Simulation summary

Cd₃MgSeTe₃ (space group P3m1), -1.5% strain applied along the [112̄0] axis
functional: rMS-RPBEl
mean atomic volume: 33.9 Å3/atom

MoVSe₃Te (space group P3m1), lattice fixed to that of TaMoSe₃Te
functional: rVV10
softest optical mode frequency at q = 0 (negative if unstable): 19.97 1/cm